1. Ag<sub>3</sub>AuBiPb<sub>3</sub> (space group Pmm2, No. 25): DFT (PBE) theoretical E<sub>g</sub> 0.00 eV
2. T′-La2CuO4 (space group I4/mmm), (100) surface, 10.0 Å film: DFT (PBE) theoretical E<sub>g</sub> 0.00 eV
3. Cl<sub>4</sub>PbSr, (11-20)-cut slab, around 8 Å thick, {110} surface in the parent cubic setting, substitutional Ge on the outermost Pb sites: PBE0@PBE theoretical E<sub>g</sub> 5.30 eV
4. H<sub>4</sub>K<sub>2</sub>Pd (space group I4/mmm, No. 139): DFT (PBEsol) theoretical E<sub>g</sub> 2.63 eV
5. LiCuHf2Se5 (space group Cmcm): HSE06 hybrid DFT theoretical E<sub>g</sub> 1.19 eV
6. C<sub>2</sub>SiZr (space group R3m, No. 160): HSE06@PBE theoretical E<sub>g</sub> 1.81 eV
7. GeMg<sub>8</sub>Si<sub>2</sub>Sn (space group I4/mmm, No. 139): optB88-vdW theoretical E<sub>g</sub> 0.22 eV
8. AuCdSn8 (space group C222), (010) surface, 11.8 Å film: DFT (PBEsol) theoretical E<sub>g</sub> 0.00 eV
9. GeHfO<sub>8</sub>Si<sub>2</sub> (space group P-1, No. 2): PBE0@PBE theoretical E<sub>g</sub> 5.47 eV
10. zircon-type BNbO<sub>4</sub>, (110)-oriented surface, 6.7 Å thick: HSE06@PBE theoretical E<sub>g</sub> 4.72 eV
11. rock salt ClCs (space group Fm-3m, No. 225), (001)-oriented surface, 6.9 Å thick: HSE06@PBE theoretical E<sub>g</sub> 5.87 eV; vs observed: bulk ClCs (Pm-3m): band gap 8.3 eV
12. O<sub>6</sub>Sr<sub>2</sub>WZn (space group P2<sub>1</sub>/c, No. 14): HSE06@PBE theoretical E<sub>g</sub> 4.99 eV
13. InAl2P3, (010) film, about 12 Å thick ({110} on the underlying cubic axes), with N for the outermost P: HSE06@PBE theoretical E<sub>g</sub> 1.07 eV
14. Br<sub>7</sub>ClNb<sub>2</sub> (space group Cm, No. 8): HSE06+D3(BJ)-ATM theoretical E<sub>g</sub> 1.75 eV
15. BrKO<sub>3</sub> (space group R3m, No. 160), (11-20)-oriented surface, 12.1 Å thick: SCAN theoretical E<sub>g</sub> 4.56 eV
16. GaBP2 (space group P3m1), (11-20) surface, 7.0 Å film: DFT (PBE) theoretical E<sub>g</sub> 0.94 eV